Computed values

A surface Al atom (bonded to 3 Al, and to 3 F of the adsorbate; 1.2 Å above the adsorbate-free surface's top heavy atom) beside the adsorbed product of the step WF5* → WF4* + F* (earlier: WF6 dissociates at its bond to F) on pristine Al(111) (areal coverage of 0.91 per square nanometer) was studied in r2SCAN ΔSCF on r2SCAN+rVV10 geometries (remark: its lab check passed, but had no case like this; not fully relaxed in its magnetic state; may be in another magnetic state; the product may have lower forms), where its Al 2p3/2 core-level binding energy (CLBE, Fermi-level reference, aligned to one measured peak) equals 74.58 eV, its Al 2p3/2 CLS relative to the substrate component equals 1.93 eV, its initial-state contribution to the Al 2p3/2 core-level shift relative to the substrate peak equals 1.41 eV and its relaxation contribution to the Al 2p3/2 chemical shift with respect to the substrate peak equals 0.52 eV.
A surface Al atom (bonded to 3 N and F; 1.8 Å below the adsorbate-free surface's top heavy atom; one of 2 alike) beside intact adsorbed NH3 on AlN(0001) with 3/4 ML of F (1 ML = one per top-layer Al atom) (areal coverage of 1.00 per square nanometer) was studied in r2SCAN ΔSCF on r2SCAN+rVV10 geometries (remark: its lab check passed, but had no case like this; the slab has an unscreened polarization field; the slab's own field lowers the top's lines by roughly 0.55 eV against the substrate's; its calibration, in a metal, may not carry over; a bond of the surface opens), where its BE(Al 2p3/2) relative to E_vac of the surface prior to adsorption (single-line experimental calibration) equals 80.94 eV.